Within DFT (r2SCAN), a (1 1 0)-oriented NH4WO3 surface (P-4m2) (remark: perhaps lowered by a distortion) is found to have a surface energy of 0.7 J/m2.